DFT results

## ZrPtS2Se2 in Pm, sheet, 2L
HSE06@PBE results
remark: doubtful
EA: 5.3 eV

## ordered In0.5Ga0.5As (11-20) surface in P3m1, 4.2 Å thick film
optB88-vdW results
EA: 3.7 eV

## Al2O3 in R-3, (11-20) surface, 4.8 Å film
PBE results
EA: 3.4 eV
experimental value: Al2O3 (phase not stated): electron affinity 1.92 eV

## Bi2Te3 in R-3m, sheet, 3 layers
r2SCAN results
EA: 4.4 eV
experimental value: Bi2Te3 (R-3m): electron affinity 5.2 eV

## ordered Ge0.25Si0.75 (11-20) surface in R3m, 7.8 Å slab, dangling bonds saturated with H
PBE results
EA: 3.4 eV

## ordered AgBr0.5I0.5 (11-20) surface in R3m, 6.7 Å thick film
PBE results
EA: 3.8 eV

## CaZn2As2 in P-3m1, (11-20) surface, 8.4 Å film
PBE results
EA: 3.3 eV

## RbGeCl3 (100) surface in P2_1/m, 16.4 Å thick film
PBE+D3(BJ) results
EA: 1.9 eV

## Pb6S5Se (010) surface in C2/m, 18.9 Å thick film
RPBE results
EA: 3.8 eV

## rhombohedral Bi2Se3 in R-3m, sheet, 1 layer
PBE+D3 results
EA: 5.0 eV

## ZnSnO3 in C2/m, (001) surface, 11.8 Å film
PBEsol results
EA: 6.2 eV

## InTe, sheet
PBE+D3 results
EA: 3.7 eV